Computed values

[r2SCAN] Fe2Pt4Ni3 (C2/m), neutral Fe vacancy, 36-atom cell: average nearest-neighbor outward relaxation at the defect site = -0.024 Å, maximum host-atom displacement Δr_max = 0.071 Å
[r2SCAN] tetragonal RuCo2CuAl4 (P4/mmm, #123), Ni substitutional on Co (site 1 of 2), on 1 of 8 sublattice sites: substitution energy E_sub = -0.43 eV
[r2SCAN+D3(BJ)-ATM+SOC] orthorhombic ordered InAs0.4Sb0.6 (Imm2, #44) (remark: doubtful: so small a gap may close between the k-points): calculated energy band gap = 0.02 eV; vs experimental value: InAs0.4Sb0.6 (alloy, F-43m): optical gap = 0.1 eV (298 K, approximate composition of gap minimum; may be raised by Moss-Burstein shift, optical absorption)
[PBEsol] (1 1 0) tetragonal Fe2Ni3Cu surface (P4/mmm, #123), 7.0 Å thick layer: net magnetization = 1.18 μB/atom
[HSE06] orthorhombic ordered Hg0.25Zn0.75Se (Pmn21, #31), Cd substitutional on Zn (site 2 of 2), dopant: Cd, 16.7%: lattice parameter a = 8.305 Å, unit-cell edge length b = 7.168 Å, unit-cell edge length c = 6.796 Å, average distance from the impurity site to the 4 nearest atoms = 2.641 Å, ΔV_atom/V_atom = 2.843 %
[r2SCAN+D3(BJ)+SOC] (1 1 0) tetragonal SrLa4 surface (I4/mmm, #139), 7.8 Å thick layer (remark: doubtful: it includes the strain energy of another functional's geometry): surface energy σ = 0.73 J m-2
[PET-OMat-S (machine-learned potential)] orthorhombic CaAg2GeS4 (I222, #23): mean atomic volume = 22.8 A^3/atom
[r2SCAN] stannite-type Cu2HgSnSe4, Zr substitutional on Cu, on 1 of 8 sublattice sites: lattice parameter a = 5.909 Å, unit-cell edge length c = 11.82 Å, average distance from the impurity site to the 4 nearest atoms = 2.564 Å, ΔV_atom/V_atom = 4.531 %
[r2SCAN+rVV10] PdCu4Sb (F-43m), Co substituting for Cu, 1 in 16 (remark: doubtful: it includes the strain energy of another functional's geometry): substitution energy E_sub = 0.63 eV
[HISS] (0 0 1) orthorhombic CoGa2 surface (Cmcm, #63), 17.2 Å thick layer: electron work function = 4.15 eV
[PET-MAD-S 1.6 (machine-learned potential)] tetragonal CaZn2Si2 (I4/mmm, #139): formation enthalpy = -0.34 eV/atom
[PET-OMat-S (machine-learned potential)] (11-20) rhombohedral AuSn2Bi surface (R-3m, #166), 4.2 Å thick layer: surface energy σ = 0.34 J m-2
[HSE06] trigonal NbMoCu2Al8 (P312, #149), neutral Al monovacancy (next to 6 Al, 3 Cu and 3 Nb), 36-atom host supercell, chemical potentials taken from the elemental phases (remark: doubtful: it includes the strain energy of another functional's geometry): ΔE_f = 0.84 eV
[PET-OMAD-S (machine-learned potential)] MgAl3Sc2Cd2 (Immm): formation enthalpy = -0.26 eV/atom
[r2SCAN+rVV10] orthorhombic Pb3CdS4 (Imm2, #44), In substitutional on Pb (5-fold site), on 1 of 9 sublattice sites (remark: doubtful: the moment doesn't fit the electron count, so bands are partly filled on this k-mesh): calculated max. energy gap near E_F = 0.630 eV, calculated ε(lowest unoccupied) − ε(highest occupied) = 0.000 eV
[PBEsol] Ca3RhZn3 (P-1), La substituting for Ca (8-fold site), 1 in 12: mean density of states in a window of roughly ±0.4 eV centred on E_F = 0.616 states/eV per atom